crystal  space group  case  method  remark  result
the gas-phase oxidative addition Mo(C6H6)(CO)2 + SiH2Cl2 → MoH(SiHCl2)(C6H6)(CO)2  -  -  r²SCAN-D4//ωB97X-D3(BJ)  the same calculation in ωB97M-V missed its lab check on transition metals' reaction enthalpies; the bond is only partly broken in the product  ΔHr(T = 298 K) -166.4 kJ/mol
amorphous Ga2O3  -  Ga atom (with a share of the trapped electrons; neighbours O at 1.81, 1.85, 1.87 and 1.94 Å; nearest metal Ga at 2.77 Å; 3.61 Å from the defect) at an O vacancy (charge 0; the missing O was bonded to 3 Ga; nearest metals Ga at 2.1 Å, Ga at 2.1 Å, Ga at 2.3 Å, Ga at 3.0 Å and Ga at 3.2 Å)  r²SCAN ΔSCF  not checked against measurements; a learned potential made the glass  gallium 2p core-level binding energy minus its mean value in the film without defects -0.61 eV
an N dangling bond (backed by three Ga) with added F near the interface of Si3N4 on the polar faces of GaN  -  1.1 Å into the GaN from interface 2, the N face, (000-1), of GaN against Si3N4  r2SCAN  one site in one model; shallow levels aren't counted; a lower structure may be missing; the passivant doesn't stay bonded at the defect; the defect moves or rebonds away from this site  equilibrium charge state with EF = E_VBM of GaN 0.00 e; favored charge state under n-type-limit conditions, EF = EC of GaN -2 e
C2 adsorbed on the I-precovered (3.3 nm⁻²), Al/Co-terminated CoAl(110) surface  -  0.91 nm² surface supercell  rev-vdW-DF2  -  closest C(ads)–Al(surf) contact 1.95 angstrom; closest C(ads)–Co(surf) contact 2.09 angstrom; r(C–C) within the adsorbate 1.31 angstrom
otherwise hydrogen-terminated diamond(110)  -  reaction Br* + H* → HBr(g) (recombinative desorption) at two bonded surface atoms (C-Br and C-H), surface cell area 1.07 nm²  rev-vdW-DF2//r²SCAN+rVV10  r2SCAN+rVV10 missed its lab check on barriers; a higher saddle may lie on the way; a lower path may exist; the products lie above the transition state; the saddle covers only part of the step; the saddle may be that of another motion; the surface rearranged as it relaxed  activation barrier 1.92 eV; overall energy barrier including desorption (largest rise from any state to a later one) 2.43 eV
orthorhombic antipolar ZrO2 (space group No. 61, Pbca) containing strontium on 6.25% of its cation sites and charge-balancing oxygen vacancies on 3.12% of its O sites  -  coherent with the (001) plane of the polar phase at 0% biaxial strain, in its own most stable orientation, one SQS supercell (Zr30Sr2O62)  LDA  not checked against measurements  shortest cell edge in the pseudocubic setting 5.022 angstrom; intermediate pseudocubic lattice parameter 5.095 angstrom; pseudocubic long-axis length 5.233 angstrom
ordered Hf0.5Zr0.5O2  #7  missing O atom complexed with Si at the Hf position, polar orthorhombic phase, Hf and Zr in alternate (001) planes, charge -1, spin 1/2, on the O site with 2 Hf and 1 Zr at a mean 2.11 Å, about C1 symmetry, nucleus: O with 2 Zr at 2.05 to 2.13 Å and 1 Hf at 2.09 Å, 3.04 Å from the atom with the most spin  PBEsol on HSE06 geometries  -  a_iso(¹⁷O) -7.71 MHz; ¹⁷O anisotropic HFCC A_aniso (A∥ = A_iso + 2A_aniso) -0.98 MHz; CQ(¹⁷O) 1.34 MHz; site spin magnetisation (Voronoi-cell integration) 0.018 electrons
COH* dissociation into OH* and C* on Rh(100)  -  -  rev-vdW-DF2  -  d(C–O) at the transition state for the bond being cleaved 1.97 angstrom; magnitude of the TS imaginary frequency with the slab atoms held fixed 328 1/cm; net adsorbate charge at the transition state from Bader analysis -0.69 e; zero-point vibrational energy correction to the forward reaction barrier -0.04 eV
amorphous Ga-Zn-O with Ga:Zn = 1:1  -  Ga atom (bonded to 4 O; 3.97 Å from the defect) at an O vacancy holding one H (charge -1; as H on metal; the missing O was bonded to 2 Ga and 1 Zn; nearest metals Ga at 1.9 Å, Zn at 2.1 Å, Ga at 2.6 Å, Zn at 3.0 Å and Zn at 3.1 Å)  LAK on r²SCAN geometries  such values missed their lab check; a learned potential made the glass; metals trap two of the electrons  NQCC C_Q for Ga-71 6.8 MHz
wurtzite gallium nitride  #186  Ca at the Ga position complexed with Be at the Ga position, spin state with total moment 1 μB for defect charge +1 and 0 μB for defect charge 0  HISS + one-dimensional multiphonon theory with HSE06 coupling  the carrier changes its orbital on the way; other routes probably dominate; such values missed their lab check badly, and real capture can be far faster  electron trapping cross-section at 300 K, direct multiphonon mechanism, trap charge +1 before capture 6.1e-23 cm²
nitrogen on oxygen's site with extra hydrogen near the interface of amorphous SiO2 on amorphous InGaZnO4, model 2  -  3.5 Å into the a-InGaZnO4 from interface 2  r2SCAN  one site in one model; not checked against measurements  binding energy of H relative to interstitial H at 5.0 Å into the amorphous InGaZnO4, positive for bound, EF at the a-InGaZnO4 midgap 0.83 eV; E_bind (> 0 if bound) relative to interstitial H 5.0 Å into amorphous InGaZnO4, EF at CBM (a-InGaZnO4) 0.83 eV
surface step Co(CO)3(NO)(ads) → Co(CO)2(NO)(ads) + CO(ads) on Co/Si-terminated CoSi(100) with a preadsorbed CH3 coverage of 5.1 nm⁻²  -  1.17 nm² surface supercell  harmonic transition-state theory on rev-vdW-DF2  this method missed its lab check on clean surfaces' barriers; the barrier may be too high, as the path starts above the reactants' lowest state; the layer rearranges into a higher form than its reference, and a lower one may exist; any barrier to entering the layer is left out; may be too fast, as any rise to the separated fragments isn't counted  log10 of the reactive uptake coefficient at 300 °C, excluding site blocking by the layer 0.0
monoclinic ZrO2  P21/c  Ta on Zr's site next to interstitial H, charge +1, spin 1/2, about C1 symmetry, nucleus: Zr with 7 O at 2.05 to 2.25 Å, 3.4 Å from the atom with the most spin  PBEsol on HSE06 geometries  this charge is never the stable one  site spin magnetisation (Voronoi-cell integration) 0.034 electrons
S adatom on bare TiN(111), Ti-terminated  -  -  transition-state theory on RPBE with rev-vdW-DF2's prefactor  the same calculation in r2SCAN+rVV10 missed its lab check on barriers; the program warned about an electronic state; the slab's magnetism may be an artefact  hopping rate per path in the easiest direction at 25 °C 3.8e+09 s⁻¹; hopping rate per path in the easiest direction at 100 °C 1.4e+10 s⁻¹; hopping rate per path in the easiest direction at 250 °C 5.9e+10 s⁻¹
calcium and silicon co-doped zinc blende Al0.75Sc0.25N, 2.08 at.% Ca and 2.08 at.% Si on the cation sublattice  -  fully relaxed, single Al34Sc12SiCaN48 SQS  LDA  not checked against measurements  lattice parameter a 4.470 angstrom
amorphous In-Ga-Zn oxide (In:Ga:Zn = 2:3:1)  -  O atom (bonded to 3 In; 3.19 Å from the defect) at an O vacancy holding one H (charge +1; as H on metal; the missing O was bonded to 2 In and 2 Ga; nearest metals Ga at 1.9 Å, Ga at 2.4 Å, In at 2.4 Å, In at 2.8 Å and In at 3.4 Å)  r2SCAN  such values missed their lab check; a learned potential made the glass  C_Q(¹⁷O) 6.30 MHz; EFG asymmetry parameter η 0.33